DFT (PBEsol) predicts that orthorhombic B4Ir5Y2 (Fmmm, orthorhombic) has a total magnetic moment per atom of 0.00 Bohr magnetons per atom.
r2SCAN meta-GGA predicts that cubic Al16Hf6Pt7 (Fm-3m, cubic) has a total magnetic moment per atom of 0.00 Bohr magnetons per atom.
r2SCAN meta-GGA gives Sr2Au6Zn3 (R-3c) a total magnetic moment per atom of 0.00 Bohr magnetons per atom.
r2SCAN+D4 gives HgAs2 (C2/m) a total magnetic moment per atom of 0.00 Bohr magnetons per atom.
r2SCAN meta-GGA gives triclinic Ba12O28Ru3Ti (P1, triclinic) (remark: the magnetic order is undecided) a total magnetic moment per atom of 0.09 Bohr magnetons per atom.
r2SCAN+rVV10 gives cubic HfO3Pb (Pm-3m, cubic) a total magnetic moment per atom of 0.00 Bohr magnetons per atom.
r2SCAN+D4 predicts that orthorhombic AsO4P (Pnma, orthorhombic) has a total magnetic moment per atom of 0.00 Bohr magnetons per atom.
r2SCANh gives LuGa7Al8As8P8 (P1) a total magnetic moment per atom of 0.00 Bohr magnetons per atom.
r2SCAN+rVV10 predicts that tetragonal Ga2SeSi (I-42d, tetragonal) has a total magnetic moment per atom of 0.00 Bohr magnetons per atom.
r2SCAN meta-GGA predicts that tetragonal MgNi2O4 (I4_1/amd, tetragonal) has a total magnetic moment per atom of 0.29 Bohr magnetons per atom.
r2SCAN meta-GGA gives tetragonal Cu4Ga2Sr (I4/mmm, tetragonal) a total magnetic moment per atom of 0.00 Bohr magnetons per atom.
r2SCAN meta-GGA gives tetragonal Ca3SnTe4 (P4/mmm, tetragonal) a total magnetic moment per atom of 0.00 Bohr magnetons per atom.
r2SCAN meta-GGA predicts that orthorhombic CuIrO4 (Cmmm, orthorhombic) has a total magnetic moment per atom of 0.00 Bohr magnetons per atom.
r2SCAN meta-GGA gives triclinic Ag16Cd8O32PdSi7 (P1, triclinic) (remark: the magnetic order is undecided) a total magnetic moment per atom of 0.03 Bohr magnetons per atom.
r2SCAN meta-GGA predicts that rhombohedral Ca3O6S (R-3, rhombohedral) has a total magnetic moment per atom of 0.00 Bohr magnetons per atom.
r2SCAN meta-GGA gives cubic Cu3Dy4Ga (Im-3m, cubic) (remark: 4f moments left out) a total magnetic moment per atom of 0.00 Bohr magnetons per atom.